Simulation summary

## am-Ta2O5 with a surface OH concentration of 4.7 per nm², surface O atom (bonded to H and Ta, and to Al of the adsorbate; 2.2 Å below the adsorbate-free surface's top heavy atom) beside the adsorbed product of the step O-H* + AlEt3 → O-AlEt2* + C2H6, coverage 0.79 per nm²
HSE06 ΔSCF on r²SCAN+rVV10 geometries results
remark: its lab check passed, but had no case like this; one small patch, and a learned potential made the glass; the surface is metastable, as it has a lower form; the product may have lower forms
O 1s BE (vs. E_vac of the adsorbate-free surface, one-point calibration to experiment): 536.56 eV
EB(O 1s) − EB(substrate O 1s): 1.25 eV

## diamond (C), substitutional S impurity (SC), charge -1, spin 1/2, about C2v symmetry, nucleus: C with 3 C at 1.44 to 1.54 Å and 1 S at 1.71 Å, 1.71 Å from the atom with the most spin, mean of 2 alike
HSE results
remark: probably depends on the cell's size
¹³C hyperfine tensor eigenvalue with the smallest absolute value: 3.74 MHz
intermediate-magnitude principal value of the ¹³C hyperfine tensor: 6.58 MHz
largest-magnitude principal value of the ¹³C hyperfine tensor: 9.80 MHz
core-polarization contribution to the ¹³C isotropic hyperfine coupling constant: -1.26 MHz

## c-BN, Mn at the B position (MnB), charge +2, spin 1, about Td symmetry, nucleus: B with 4 N at 1.56 to 1.58 Å, 4.44 Å from the atom with the most spin, mean of 12 alike
r²SCAN on HSE06 geometries results
e²qQ/h for ¹¹B: 0.31 MHz
spin density integrated over the atom's Voronoi cell: 0.000 electrons

## gaseous ScHEt2, name: diethylhydridoscandium
G0W0@ωB97X-D3(BJ)//ωB97X-D3(BJ) results
remark: not checked against measurements
BE of occupied level 1 (levels counted from the highest, degeneracies grouped): 8.5 eV
BE of occupied level 2 (levels counted from the highest, degeneracies grouped): 8.6 eV
BE of occupied level 3 (levels counted from the highest, degeneracies grouped): 9.5 eV
BE of occupied level 4 (levels counted from the highest, degeneracies grouped): 12.6 eV
BE of occupied level 5 (levels counted from the highest, degeneracies grouped): 13.2 eV
BE of occupied level 6 (levels counted from the highest, degeneracies grouped): 14.9 eV

## SiO2 film on (1-100)-oriented 4H-SiC, added Si atom (bonded to 1 O at 1.65 Å and 3 Si at 2.23 to 2.25 Å; 0.2 Å into the amorphous SiO2 from the interface) at Si on C's site (charge 0; 0.2 Å into the amorphous SiO2 from the interface) in a stack
HSE06 ΔSCF results
remark: atoms' shifts narrowly missed their lab check; one small model of the interface; the frozen core made Si's shifts 12% too large in test molecules; includes this model's interface dipole
Si 2p binding energy shift with respect to the average in the interior of defect-free 4H-SiC: -1.17 eV

## amorphous indium gallium zinc oxide with an atomic ratio of In:Ga:Zn = 3:2:1, O atom (bonded to 1 In, 1 Ga and 1 Zn; 3.60 Å from the defect) at interstitial H (charge -1; as a hydroxyl; nearest metals Ga at 2.4 Å, In at 2.5 Å, In at 2.8 Å, In at 3.0 Å and In at 3.6 Å)
r²SCAN results
remark: such values missed their lab check; a learned potential made the glass; it may ionize in a larger cell; metals trap two of the electrons, and in HSE06 such forms are almost never as stable as charge +1
¹⁷O quadrupole coupling C_Q (eQV_zz/h): 5.45 MHz
asymmetry ηQ of the quadrupole coupling tensor: 0.67

## PtAl2 (space group Fm-3m), interstitial N, most stable site, N taken from NH3 with release of H2
PBEsol on rescaled r²SCAN geometries results
remark: not checked against measurements; the lowest interstitial has a host atom off its site, which may take a high barrier to reach; in the undisturbed crystal it would dissolve less, bind to vacancies much more strongly and perhaps move faster
dissolution energy neglecting zero-point vibrations: 1.46 eV
ZPE-corrected solution energy (ZPE from r2SCAN): 1.03 eV

## clean hexagonal 4H-SiC(11-20), surface Si atom (bonded to 3 C, and to C and Zn of the adsorbate; 0.1 Å below the adsorbate-free surface's top heavy atom) beside reacted ZnEt2 (split into C2H5Zn (on C and Si) and C2H5 (on Si)), coverage 0.93 per nm²
r²SCAN ΔSCF on r²SCAN+rVV10 geometries results
remark: its lab check passed, but had no case like this; other products may be lower
Si 2p3/2 BE (vs. E_vac of the adsorbate-free surface, one-point calibration to experiment): 105.55 eV
EB(Si 2p3/2) − EB(substrate Si 2p3/2): 0.02 eV
Si 2p3/2 XPS shift due to initial-state effects, measured from the substrate's own peak: -0.05 eV
final-state relaxation term in BE(Si 2p3/2) − BE(substrate Si 2p3/2): 0.07 eV

## 2H-MoSe2 (P63/mmc) containing 2.0×10²¹ cm⁻³ substitutional Te_Se defects (6.25% of Se sites), bulk layered crystal, periodic array of neutral dopants, at the undoped r2SCAN+rVV10 lattice, no spin-orbit coupling
TASK on r²SCAN+rVV10 geometries results
remark: not checked against measurements
energy of the conduction valley at 0.25 of the way from K to H relative to the band edge in the undoped host: 0.032 eV
change on doping in the energy of the conduction valley at 0.25 of the way from K to H relative to the band edge: 0.086 eV
undoped-host depth of the valence-band extremum at K below the valence-band edge: 0.330 eV
Δ(E_VBM − E_K) of the valence valley at K on doping: -0.019 eV

## beta-Ga2O3, Ti at the Ga position (TiGa), on the Ga site with 6 O neighbours at a mean 2.00 Å, net spin 0 μB at charge +1 and 1 μB at charge 0
DD-r²SCAN results
(+/0) level relative to the valence band maximum: 3.99 eV
(+/0) level's depth below the conduction band minimum: 1.55 eV

## first reaction intermediate formed when the OH⁻ ion cleaves the Si-N bond of SiF3-N(CH3)2 (a model cluster for SiCN) in aqueous solution, 3 further explicit waters, etchant at 1 mol/L, associative path; at this point: adduct
B3LYP-D4/C-PCM results
internuclear distance of the scissile Si–N bond to the leaving group: 1.758 Å
Si–O distance to the incoming group: 1.687 Å
bond angle between the newly attached and departing groups: 122 degrees

## [TeO2(H3SiO4)(OH)3]2- in aqueous media, octahedral, singlet, ligand bound by 1 O, protonated at O ×3; ligand, in any protonation state: silicate
B3LYP-D4/C-PCM with no outer waters results
harmonic wavenumber of the highest-frequency mode: 3812 cm^-1